{"formula": "interface between LaSi and Si(001), with interfacial H", "xc": "r2SCAN", "interface energy per unit area [J/m^2]": 0.52}